DFT results

Compound & Space group & Theory & Remark & Energy of mixing from Sr2Sb2O7 and Ba2Sb2O7 in the Cmcm structure [meV/atom] \\
\hline
BaSr3Sb4O14 & Amm2 & AM05 & doubtful: it includes the strain energy of another functional's geometry & 6.633 \\